Relaxed structures from a DFT study of these cases:
- P on Si's site with added H near the interface of pseudomorphic Si0.5Ge0.5 on Si(001)
- P on Si's site near the interface of pseudomorphic Si0.5Ge0.5 on Si(001)

They can include metastable forms and reference structures, such as a clean host or a free molecule. Learned potentials proposed many of the starting structures, and made any amorphous part.

A periodic cell (Ge60HPSi179, charge +1, net moment 1 μB), relaxed in HSE06:
241
Lattice="12.174 0 0 0 12.174 0 0 0 33.1968" pbc="T T T"
Ge 7.906 0.601 0.695
Si 11.589 1.823 0.678
Si 3.041 3.026 0.735
Si 6.667 4.273 0.675
Ge 10.341 5.477 0.672
Ge 1.831 6.674 0.721
Si 5.461 7.974 0.692
Ge 9.114 9.169 0.708
Ge 0.627 10.317 0.706
Si 4.266 11.578 0.73
Ge 0.024 0.026 2.115
Si 3.65 1.211 2.113
Ge 7.245 2.458 2.11
Ge 10.995 3.632 2.102
Si 2.411 4.818 2.114
Ge 6.07 6.116 2.055
Ge 9.785 7.322 2.134
Si 1.227 8.5 2.128
Si 4.891 9.769 2.099
Si 8.476 10.967 2.13
Si 1.864 0.616 3.515
Si 5.442 1.79 3.518
Ge 9.125 3.042 3.522
Si 0.626 4.258 3.521
Ge 4.228 5.475 3.501
Ge 7.896 6.731 3.528
Si 11.637 7.879 3.52
Ge 3.057 9.151 3.51
Si 6.68 10.364 3.511
Ge 10.316 11.557 3.509
Ge 1.223 2.427 4.942
Ge 4.861 3.616 4.942
Si 0.025 6.063 4.886
Si 3.646 7.305 4.9
Si 7.283 8.565 4.895
Ge 10.993 9.699 4.905
Si 2.466 11.005 4.903
Si 6.079 12.171 4.898
Ge 9.722 1.211 4.992
Ge 8.496 4.872 4.964
Si 7.846 0.612 6.324
Ge 10.396 5.472 6.345
Ge 1.845 6.655 6.31
Ge 5.474 7.898 6.287
Ge 9.122 9.084 6.32
Ge 0.646 10.417 6.331
Si 4.267 11.594 6.273
Si 11.577 1.81 6.373
Si 3.037 3.051 6.363
Si 6.687 4.212 6.351
Ge 3.658 1.209 7.74
Si 7.263 2.406 7.713
Si 10.995 3.619 7.72
Si 2.466 4.843 7.743
Ge 6.085 6.043 7.748
Ge 1.202 8.517 7.733
Ge 4.852 9.773 7.694
Ge 8.552 10.983 7.718
Si 0.008 0.034 7.781
Si 9.721 7.272 7.754
Si 5.487 1.855 9.139
Ge 9.133 3.001 9.07
Si 4.25 5.429 9.144
Si 7.925 6.683 9.117
Ge 6.702 10.36 9.143
Si 10.385 11.538 9.135
Si 1.821 0.611 9.153
Ge 0.634 4.227 9.152
Ge 11.528 7.891 9.178
Ge 3.036 9.143 9.173
Ge 9.745 1.17 10.547
Si 4.836 3.626 10.528
Ge 8.521 4.856 10.506
Si 10.918 9.744 10.546
Si 2.404 10.99 10.528
Ge 6.114 0.054 10.569
Si 1.27 2.402 10.564
Si 0.042 6.062 10.557
Ge 3.666 7.25 10.569
Ge 7.317 8.487 10.556
Si 3.056 3.029 11.947
Ge 6.673 4.201 11.941
Ge 10.378 5.468 11.937
Si 9.129 9.171 11.948
Ge 0.588 10.354 11.928
Ge 4.219 11.592 11.94
Si 7.942 0.605 12.002
Ge 11.614 1.789 11.968
Si 1.833 6.617 11.955
Si 5.497 7.865 11.957
Si 3.652 1.242 13.344
Si 2.436 4.822 13.347
Ge 9.7 7.323 13.347
Ge 1.232 8.469 13.319
Ge 4.89 9.712 13.324
Si 8.571 10.967 13.346
Si 7.34 2.407 13.37
Ge 10.962 3.632 13.411
Ge 6.061 6.054 13.396
Si 12.17 12.137 13.389
Ge 1.844 0.596 14.749
Ge 6.742 10.36 14.75
Ge 5.486 1.818 14.762
Si 9.1 3.037 14.782
Si 0.646 4.253 14.754
Si 4.215 5.416 14.771
Si 7.918 6.632 14.766
Ge 11.56 7.92 14.777
Ge 3.072 9.058 14.783
Si 10.363 11.54 14.751
Ge 9.723 1.188 16.171
Ge 1.224 2.447 16.191
Si 4.865 3.649 16.169
Si 8.52 4.844 16.161
Ge 0.022 6.051 16.183
Si 3.647 7.209 16.163
Ge 7.329 8.467 16.157
Si 10.98 9.763 16.156
Ge 2.462 10.926 16.213
Si 6.088 12.159 16.173
Si 6.695 4.239 17.524
Si 10.334 5.43 17.545
Si 5.468 7.819 17.507
Si 9.196 9.078 17.513
Si 7.864 0.577 17.573
Si 11.555 1.817 17.576
Si 3.081 3.042 17.571
Si 1.856 6.681 17.578
Si 0.589 10.341 17.572
Si 4.32 11.569 17.586
Si 4.864 9.646 18.846
Si 3.652 1.212 18.94
Si 7.295 2.427 18.92
Si 10.949 3.635 18.931
Si 2.448 4.858 18.936
Si 6.093 6.046 18.915
Si 9.781 7.274 18.904
Si 1.241 8.522 18.917
Si 8.571 10.889 18.852
Si 12.148 12.164 18.928
P 6.824 9.946 19.996
Si 7.949 6.629 20.245
Si 1.805 0.617 20.284
Si 5.444 1.923 20.288
Si 9.124 3.024 20.281
Si 0.607 4.258 20.281
Si 4.258 5.505 20.291
Si 11.592 7.896 20.281
Si 3.06 9.152 20.301
Si 10.322 11.547 20.307
H 6.398 11.214 20.925
Si 1.208 2.442 21.649
Si 8.532 4.84 21.649
Si 0.007 6.08 21.649
Si 3.641 7.321 21.646
Si 7.34 8.422 21.621
Si 10.971 9.724 21.637
Si 2.433 10.984 21.646
Si 9.724 1.215 21.652
Si 4.849 3.713 21.674
Si 5.981 0.321 21.882
Si 11.555 1.834 23.007
Si 3.025 3.064 23.015
Si 6.696 4.286 23.016
Si 10.348 5.484 23.004
Si 1.82 6.708 23.011
Si 5.464 7.947 22.988
Si 9.13 9.158 22.986
Si 0.609 10.36 23.006
Si 7.938 0.676 23.082
Si 4.195 11.611 23.075
Si 12.164 0.012 24.367
Si 3.612 1.265 24.416
Si 7.308 2.494 24.419
Si 10.952 3.665 24.372
Si 2.427 4.888 24.374
Si 6.092 6.121 24.361
Si 9.724 7.317 24.353
Si 1.211 8.535 24.365
Si 4.871 9.766 24.369
Si 8.506 10.968 24.373
Si 5.47 1.85 25.742
Si 0.6 4.282 25.732
Si 4.261 5.501 25.719
Si 7.912 6.716 25.731
Si 11.551 7.934 25.718
Si 3.038 9.145 25.72
Si 6.688 10.362 25.736
Si 10.339 11.577 25.727
Si 1.792 0.637 25.753
Si 9.141 3.08 25.76
Si 6.08 0.017 27.09
Si 9.734 1.231 27.094
Si 1.199 2.465 27.104
Si 4.868 3.679 27.091
Si 8.521 4.899 27.106
Si 12.16 6.11 27.085
Si 3.645 7.32 27.081
Si 7.299 8.536 27.091
Si 10.947 9.754 27.089
Si 2.43 10.973 27.081
Si 7.905 0.622 28.448
Si 3.039 3.066 28.446
Si 1.818 6.716 28.441
Si 5.47 7.919 28.44
Si 0.607 10.364 28.439
Si 4.253 11.579 28.442
Si 11.556 1.842 28.458
Si 6.693 4.274 28.454
Si 10.346 5.501 28.46
Si 9.122 9.147 28.451
Si 0.009 0.014 29.805
Si 3.647 1.233 29.8
Si 7.295 2.442 29.812
Si 10.95 3.667 29.814
Si 2.432 4.891 29.804
Si 6.074 6.097 29.807
Si 9.727 7.322 29.813
Si 1.214 8.543 29.801
Si 4.864 9.747 29.791
Si 8.515 10.974 29.809
Si 1.836 0.616 31.173
Si 5.461 1.837 31.17
Si 9.124 3.048 31.165
Si 0.616 4.264 31.161
Si 4.254 5.491 31.175
Si 7.894 6.707 31.165
Si 11.56 7.931 31.153
Si 3.046 9.143 31.159
Si 6.68 10.358 31.155
Si 10.354 11.582 31.153
Si 9.765 1.229 32.52
Si 1.235 2.443 32.533
Si 4.84 3.656 32.539
Si 8.479 4.864 32.508
Si 0.003 6.1 32.489
Si 3.665 7.329 32.525
Si 7.274 8.533 32.516
Si 10.954 9.757 32.502
Si 2.473 10.966 32.53
Si 6.052 12.172 32.515

A periodic cell (Ge60HPSi179, charge +1, net moment 1 μB), relaxed in HSE06:
241
Lattice="12.174 0 0 0 12.174 0 0 0 33.1968" pbc="T T T"
Ge 7.912 0.6 0.695
Si 11.594 1.82 0.677
Si 3.047 3.024 0.736
Si 6.676 4.269 0.674
Ge 10.349 5.473 0.671
Ge 1.837 6.671 0.72
Si 5.468 7.971 0.692
Ge 9.12 9.166 0.707
Ge 0.632 10.313 0.703
Si 4.272 11.577 0.732
Ge 0.025 0.022 2.113
Si 3.652 1.209 2.115
Ge 7.248 2.455 2.112
Ge 10.997 3.628 2.102
Si 2.413 4.816 2.114
Ge 6.074 6.113 2.054
Ge 9.787 7.319 2.133
Si 1.229 8.497 2.126
Si 4.894 9.767 2.099
Si 8.478 10.964 2.13
Si 1.863 0.616 3.515
Si 5.441 1.792 3.519
Ge 9.124 3.045 3.523
Si 0.626 4.258 3.521
Ge 4.228 5.476 3.5
Ge 7.897 6.733 3.527
Si 11.638 7.88 3.519
Ge 3.057 9.152 3.509
Si 6.68 10.366 3.512
Ge 10.316 11.559 3.509
Ge 1.219 2.428 4.943
Ge 4.856 3.618 4.943
Si 0.02 6.064 4.886
Si 3.642 7.306 4.899
Si 7.28 8.566 4.895
Ge 10.99 9.701 4.905
Si 2.462 11.006 4.902
Si 6.075 12.172 4.899
Ge 9.718 1.213 4.992
Ge 8.49 4.875 4.965
Si 7.84 0.618 6.326
Ge 10.388 5.479 6.344
Ge 1.839 6.659 6.309
Ge 5.468 7.903 6.287
Ge 9.117 9.09 6.32
Ge 0.639 10.423 6.332
Si 4.26 11.597 6.272
Si 11.57 1.816 6.373
Si 3.03 3.056 6.364
Si 6.679 4.218 6.354
Ge 3.646 1.212 7.738
Si 7.252 2.413 7.714
Si 10.982 3.626 7.719
Si 2.455 4.848 7.744
Ge 1.192 8.522 7.732
Ge 4.842 9.778 7.695
Ge 8.543 10.989 7.718
Si -0.001 0.041 7.783
Ge 6.072 6.05 7.751
Si 9.712 7.278 7.755
Si 5.471 1.861 9.136
Ge 9.121 3.012 9.072
Ge 0.617 4.239 9.15
Si 4.234 5.441 9.148
Si 7.913 6.692 9.117
Ge 6.691 10.369 9.143
Si 10.373 11.547 9.136
Si 1.808 0.622 9.157
Ge 11.517 7.901 9.18
Ge 3.023 9.152 9.172
Ge 9.728 1.179 10.547
Si 4.816 3.632 10.523
Ge 8.506 4.868 10.509
Si 10.903 9.753 10.548
Si 2.387 10.998 10.527
Ge 6.097 0.063 10.569
Si 1.249 2.418 10.564
Si 0.026 6.072 10.56
Ge 3.643 7.262 10.576
Ge 7.302 8.495 10.556
Si 3.029 3.057 11.945
Ge 6.653 4.205 11.933
Ge 10.362 5.483 11.942
Si 9.112 9.181 11.95
Ge 0.572 10.365 11.932
Ge 4.199 11.606 11.937
Si 7.925 0.617 12.002
Ge 11.593 1.801 11.969
Si 1.807 6.636 11.969
Si 5.478 7.878 11.956
Si 3.614 1.264 13.327
Ge 1.197 8.486 13.341
Ge 4.869 9.725 13.322
Si 8.547 10.977 13.345
Si 7.321 2.419 13.369
Ge 10.944 3.644 13.413
Si 2.422 4.849 13.364
Ge 6.033 6.055 13.382
Ge 9.681 7.337 13.353
Si 12.147 12.147 13.389
Ge 1.818 0.614 14.745
Ge 5.441 1.847 14.733
Si 7.887 6.623 14.746
Ge 6.717 10.375 14.749
Si 9.084 3.048 14.785
Si 0.625 4.272 14.758
Si 4.204 5.453 14.793
Ge 11.518 7.951 14.812
Ge 3.053 9.074 14.787
Si 10.338 11.551 14.751
Si 6.03 0.017 16.139
Ge 7.28 8.45 16.129
Ge 9.715 1.196 16.171
Ge 1.209 2.466 16.192
Si 4.853 3.67 16.169
Si 8.509 4.858 16.162
Ge 0.003 6.069 16.191
Si 3.642 7.253 16.2
Si 10.918 9.799 16.201
Ge 2.428 10.94 16.206
Si 7.797 0.642 17.51
Si 6.685 4.267 17.527
Si 9.102 9.061 17.517
Si 11.544 1.837 17.584
Si 3.072 3.059 17.569
Si 10.316 5.454 17.556
Si 1.84 6.691 17.584
Si 5.46 7.881 17.564
Si 0.565 10.349 17.581
Si 4.284 11.583 17.576
Si 8.126 10.828 18.667
Si 0.068 0.036 18.925
Si 3.681 1.236 18.926
Si 7.307 2.458 18.919
Si 10.953 3.661 18.937
Si 2.447 4.868 18.939
Si 6.081 6.07 18.921
Si 9.75 7.295 18.924
Si 1.209 8.522 18.919
Si 4.829 9.72 18.916
H 9.351 11.261 19.677
Si 1.87 0.631 20.295
Si 5.501 1.829 20.275
Si 9.133 3.062 20.288
Si 0.615 4.266 20.289
Si 4.272 5.462 20.297
Si 7.909 6.704 20.262
Si 11.575 7.909 20.288
Si 3.02 9.125 20.303
P 6.606 10.31 20.279
Si 10.666 11.686 20.545
Si 3.654 7.294 21.646
Si 7.309 8.529 21.639
Si 6.102 12.167 21.636
Si 9.773 1.299 21.719
Si 1.23 2.447 21.653
Si 4.887 3.641 21.665
Si 8.525 4.891 21.653
Si 0.011 6.089 21.654
Si 11.025 9.711 21.708
Si 2.439 10.962 21.652
Si 7.939 0.591 23.005
Si 3.054 3.049 23.013
Si 6.709 4.266 23.011
Si 10.358 5.487 23.01
Si 1.836 6.697 23.018
Si 5.473 7.928 23.001
Si 9.14 9.161 23.002
Si 4.273 11.55 23.002
Si 11.602 1.87 23.056
Si 0.654 10.343 23.057
Si 0.015 0.011 24.382
Si 3.674 1.22 24.358
Si 7.312 2.43 24.359
Si 10.98 3.687 24.401
Si 2.449 4.875 24.375
Si 6.106 6.098 24.362
Si 9.741 7.314 24.358
Si 1.252 8.515 24.399
Si 4.885 9.741 24.377
Si 8.538 10.962 24.386
Si 1.848 0.614 25.728
Si 5.493 1.828 25.725
Si 9.143 3.04 25.725
Si 0.63 4.286 25.75
Si 4.277 5.49 25.724
Si 7.926 6.701 25.728
Si 11.571 7.926 25.727
Si 3.069 9.13 25.748
Si 6.708 10.349 25.734
Si 10.366 11.574 25.741
Si 6.098 0.004 27.087
Si 9.751 1.223 27.095
Si 1.237 2.445 27.086
Si 4.886 3.658 27.08
Si 8.529 4.867 27.083
Si 0.009 6.108 27.099
Si 3.671 7.304 27.097
Si 7.316 8.522 27.091
Si 10.967 9.745 27.095
Si 2.451 10.964 27.088
Si 7.92 0.612 28.447
Si 11.585 1.832 28.444
Si 3.061 3.055 28.443
Si 6.707 4.259 28.447
Si 10.355 5.479 28.445
Si 5.492 7.908 28.449
Si 0.624 10.358 28.443
Si 4.273 11.572 28.446
Si 1.838 6.713 28.453
Si 9.137 9.135 28.451
Si 0.022 0.008 29.804
Si 3.662 1.225 29.802
Si 7.307 2.431 29.81
Si 10.97 3.654 29.805
Si 2.448 4.88 29.803
Si 6.092 6.082 29.807
Si 9.737 7.303 29.804
Si 1.23 8.54 29.808
Si 4.879 9.738 29.794
Si 8.527 10.964 29.808
Si 11.568 7.921 31.148
Si 1.847 0.611 31.173
Si 5.474 1.832 31.171
Si 9.14 3.039 31.158
Si 0.629 4.257 31.159
Si 4.268 5.483 31.175
Si 7.908 6.697 31.165
Si 3.06 9.14 31.164
Si 6.692 10.352 31.157
Si 10.364 11.576 31.151
Si 9.773 1.223 32.519
Si 1.243 2.438 32.534
Si 4.85 3.65 32.541
Si 8.492 4.854 32.506
Si 0.012 6.093 32.486
Si 3.675 7.322 32.524
Si 7.283 8.525 32.515
Si 10.96 9.748 32.498
Si 2.481 10.963 32.532
Si 6.061 12.167 32.517

A periodic cell (Ge60HPSi179), relaxed in HSE06:
241
Lattice="12.174 0 0 0 12.174 0 0 0 33.1968" pbc="T T T"
Ge 7.905 0.6 0.69
Si 11.588 1.821 0.674
Si 3.042 3.025 0.731
Si 6.668 4.271 0.67
Ge 10.341 5.475 0.667
Ge 1.832 6.673 0.716
Si 5.463 7.972 0.688
Ge 9.113 9.167 0.702
Ge 0.627 10.315 0.7
Si 4.266 11.577 0.725
Ge 0.023 0.024 2.112
Si 3.65 1.21 2.111
Ge 7.245 2.457 2.108
Ge 10.994 3.631 2.099
Si 2.411 4.818 2.112
Ge 6.071 6.115 2.052
Ge 9.785 7.321 2.13
Si 1.227 8.5 2.124
Si 4.892 9.768 2.095
Si 8.475 10.966 2.127
Si 1.863 0.617 3.514
Si 5.44 1.792 3.517
Ge 9.123 3.044 3.521
Si 0.625 4.259 3.52
Ge 4.227 5.477 3.499
Ge 7.896 6.732 3.526
Si 11.637 7.881 3.518
Ge 3.056 9.153 3.508
Si 6.679 10.366 3.51
Ge 10.315 11.558 3.508
Si 6.077 -0.001 4.899
Ge 1.222 2.429 4.943
Ge 4.859 3.619 4.943
Si 0.023 6.066 4.886
Si 3.645 7.307 4.9
Si 7.282 8.567 4.895
Ge 10.992 9.702 4.906
Si 2.466 11.008 4.904
Ge 9.72 1.213 4.993
Ge 8.494 4.875 4.965
Si 7.844 0.617 6.327
Ge 10.394 5.477 6.347
Ge 1.843 6.66 6.311
Ge 5.472 7.903 6.289
Ge 9.12 9.089 6.322
Ge 0.644 10.422 6.334
Si 4.265 11.599 6.275
Si 11.574 1.815 6.375
Si 3.035 3.056 6.366
Si 6.684 4.217 6.354
Ge 3.656 1.215 7.744
Si 7.26 2.413 7.716
Si 10.992 3.624 7.725
Si 2.463 4.849 7.747
Ge 1.201 8.523 7.736
Ge 4.85 9.779 7.698
Ge 8.549 10.988 7.722
Si 0.007 0.04 7.786
Ge 6.081 6.05 7.753
Si 9.718 7.278 7.758
Si 5.484 1.864 9.145
Ge 9.129 3.011 9.076
Si 7.922 6.69 9.123
Ge 6.7 10.367 9.149
Si 10.382 11.546 9.14
Si 1.819 0.62 9.161
Ge 0.63 4.235 9.158
Si 4.245 5.439 9.151
Ge 11.526 7.9 9.182
Ge 3.034 9.151 9.179
Si 4.832 3.636 10.535
Ge 8.517 4.866 10.516
Si 2.401 10.998 10.534
Ge 6.109 0.062 10.576
Ge 9.74 1.179 10.552
Si 1.268 2.413 10.574
Si 0.038 6.072 10.563
Ge 3.66 7.259 10.581
Ge 7.314 8.494 10.563
Si 10.914 9.751 10.553
Ge 10.375 5.483 11.947
Ge 0.586 10.362 11.935
Ge 4.215 11.602 11.949
Si 7.938 0.615 12.01
Ge 11.608 1.801 11.973
Si 3.054 3.045 11.959
Ge 6.668 4.214 11.951
Si 1.824 6.629 11.969
Si 5.493 7.876 11.968
Si 9.126 9.18 11.957
Ge 1.219 8.479 13.337
Ge 4.887 9.722 13.336
Si 3.647 1.256 13.353
Si 7.336 2.419 13.377
Ge 10.962 3.647 13.417
Si 2.437 4.841 13.366
Ge 6.057 6.068 13.411
Ge 9.694 7.335 13.363
Si 8.564 10.976 13.355
Si 12.163 12.147 13.392
Ge 1.833 0.611 14.75
Ge 5.481 1.832 14.773
Si 9.099 3.055 14.784
Si 0.645 4.264 14.767
Si 4.216 5.439 14.798
Si 7.912 6.645 14.786
Ge 11.545 7.94 14.804
Ge 3.065 9.068 14.792
Ge 6.736 10.372 14.764
Si 10.358 11.551 14.757
Si 6.083 0 16.186
Ge 9.725 1.206 16.165
Ge 1.228 2.458 16.205
Si 4.865 3.663 16.186
Si 8.514 4.852 16.175
Ge 0.018 6.063 16.197
Si 3.654 7.24 16.195
Ge 7.32 8.48 16.179
Si 10.951 9.783 16.187
Ge 2.447 10.939 16.208
Si 6.694 4.245 17.548
Si 7.871 0.611 17.566
Si 11.551 1.83 17.579
Si 3.089 3.035 17.589
Si 10.325 5.451 17.557
Si 1.857 6.686 17.591
Si 5.47 7.859 17.557
Si 9.161 9.114 17.558
Si 0.582 10.351 17.578
Si 4.294 11.584 17.578
Si 12.146 0.001 18.93
Si 7.264 2.419 18.942
Si 10.941 3.65 18.934
Si 2.455 4.855 18.943
Si 6.096 6.059 18.929
Si 9.76 7.292 18.917
Si 1.237 8.527 18.922
Si 4.879 9.714 18.884
Si 8.512 10.941 18.888
Si 3.689 1.214 18.962
P 6.706 10.296 20.174
Si 1.818 0.608 20.274
Si 9.106 3.054 20.277
Si 0.608 4.256 20.282
Si 4.285 5.432 20.303
Si 7.913 6.726 20.274
Si 11.583 7.907 20.282
Si 3.065 9.134 20.3
Si 10.314 11.569 20.303
Si 5.533 1.665 20.368
Si 9.739 1.247 21.649
Si 1.224 2.434 21.643
Si 4.901 3.578 21.638
Si 8.513 4.89 21.637
Si 0.004 6.082 21.645
Si 3.656 7.279 21.638
Si 7.282 8.578 21.63
Si 10.953 9.734 21.637
Si 2.413 10.964 21.645
Si 6.183 11.885 21.835
H 6.632 10.537 22.666
Si 7.958 0.655 23.044
Si 11.572 1.834 23.002
Si 3.049 3.057 22.995
Si 6.691 4.276 22.997
Si 10.343 5.483 22.996
Si 1.823 6.703 23.003
Si 5.456 7.947 22.989
Si 9.121 9.164 22.991
Si 0.594 10.351 23.003
Si 4.192 11.576 23.038
Si 6.084 6.11 24.341
Si 9.724 7.316 24.343
Si 12.168 0.007 24.366
Si 3.632 1.246 24.371
Si 7.309 2.473 24.373
Si 10.954 3.66 24.36
Si 2.435 4.879 24.356
Si 1.21 8.529 24.362
Si 4.843 9.754 24.365
Si 8.53 10.979 24.37
Si 1.817 0.622 25.728
Si 5.477 1.837 25.714
Si 9.136 3.056 25.732
Si 0.607 4.272 25.717
Si 4.261 5.493 25.71
Si 7.907 6.705 25.713
Si 11.55 7.925 25.712
Si 3.034 9.13 25.729
Si 6.688 10.359 25.704
Si 10.351 11.567 25.736
Si 6.084 0.006 27.071
Si 9.741 1.225 27.087
Si 1.21 2.45 27.083
Si 4.871 3.663 27.071
Si 8.521 4.883 27.082
Si 12.165 6.098 27.075
Si 3.639 7.305 27.08
Si 7.297 8.534 27.069
Si 10.958 9.745 27.09
Si 2.429 10.964 27.077
Si 7.905 0.615 28.435
Si 11.565 1.838 28.445
Si 3.044 3.057 28.433
Si 6.694 4.265 28.438
Si 10.344 5.489 28.442
Si 1.817 6.703 28.441
Si 5.472 7.914 28.427
Si 9.121 9.139 28.437
Si 0.612 10.358 28.441
Si 4.257 11.573 28.43
Si 0.009 0.011 29.8
Si 3.649 1.226 29.79
Si 7.296 2.435 29.801
Si 10.955 3.661 29.803
Si 2.434 4.879 29.797
Si 6.077 6.089 29.793
Si 9.727 7.312 29.798
Si 1.218 8.536 29.799
Si 4.866 9.741 29.78
Si 8.515 10.968 29.797
Si 11.559 7.925 31.143
Si 6.681 10.354 31.146
Si 10.352 11.579 31.145
Si 1.837 0.612 31.166
Si 5.463 1.834 31.161
Si 9.127 3.043 31.154
Si 0.617 4.258 31.156
Si 4.257 5.486 31.166
Si 7.895 6.7 31.155
Si 3.051 9.138 31.154
Si 9.764 1.226 32.514
Si 1.235 2.438 32.53
Si 4.842 3.652 32.533
Si 8.481 4.859 32.501
Si 0.004 6.096 32.482
Si 3.668 7.324 32.519
Si 7.275 8.528 32.507
Si 10.953 9.753 32.494
Si 2.474 10.963 32.524
Si 6.052 12.169 32.508
